Calculated properties

| Compound | Space group | Case | Theory | Remark | Result |
|---|---|---|---|---|---|
| α-cristobalite SiO2(101) with 4.9 single silanols per nm² | - | band of the Si-O stretch of OH bonded to Hf and Si (one mode per cell) at the reacting site before the step O-HfBr3* + NH3 → O-HfBr2(NH2)* + HBr (earlier: HfBr4 binds at O-H and loses Br as HBr), 1.6 nm² cell | DFT-PBEsol | such values missed their lab check in r2SCAN+rVV10; less sure, as it couples to atoms that were held | vibrational frequency in the harmonic approximation 804 cm⁻¹ |
| thermal ALD of Ni2Al3 on Al-terminated Ni2Al3(10-11) from Ni(iPr-amd)2, then AlH3(N(CH3)3) | - | doses: 10 Pa for 2 s then 100 Pa for 10 s, with 5 s purges, iPr-amd: N,N'-diisopropylacetamidinate | a mean-field microkinetic model on rev-vdW-DF2 (worse than guessing on published processes) | this model missed its lab check; the precursor already loosens a ligand as it lands; the model has no sink for the precursor's carbon, so any that stays limits growth; saturation is unsure, as dense layers rebuild the surface; by-products leave only because the model's crowding weakens their binding; growth, off the film's composition, with solid C favoured; the co-reactant alone keeps depositing its own metal | net growth per cycle (GPC) of Al at 400 °C 0.00 atoms/nm²; net growth per cycle (GPC) of Ni at 400 °C 2.7 atoms/nm² |
| hafnium disilicide (HfSi2) | No. 63 | free-standing (010) slab, 2.43 nm thick,, 16-atomic-layer slab, Si-terminated on both sides, unrelaxed spacing of 2.10 Å to the subsurface Hf layer | RPBE on rescaled r2SCAN geometries | not checked against measurements | energy ΔE above the bulk crystal at T = 0 K with diamond-phase Si as the reservoir for atoms in excess of stoichiometry 0.137 eV per atom; surface energy per nominal area at 0 K (excess atoms referenced to diamond-cubic Si) 1.61 J m⁻² |
| reactant complex of the gas-phase reaction MoH2Cp2 + Si(OCH3)(OSiH3)3 → MoH2(CH3O)Cp + Si(OSiH3)3(cyclo[CHCHCHCHCH]) | - | singlet; second reactant: a molecular model of a methoxy group; surface modeled: silica | PW6B95-D3(BJ)//ωB97X-D3(BJ) | not checked against measurements | enthalpy change from the free reactants at 298 K -39.1 kJ/mol |